Calculated properties

We ran DFT-r2SCAN on an O atom (bonded to 2 In and 1 Zn; 3.12 Å from the defect) at two interstitial H from a split H2 (charge 0; as one H on metal and a hydroxyl; the metals nearest to either H are Zn at 1.7 Å, In at 2.1 Å, In at 2.6 Å, In at 2.8 Å and In at 2.9 Å) in amorphous In-Zn oxide (In:Zn = 2:1) (remark: such values missed their lab check; a learned potential made the glass) and found that its NQCC C_Q for ¹⁷O is 5.29 MHz and its ηQ is 0.64.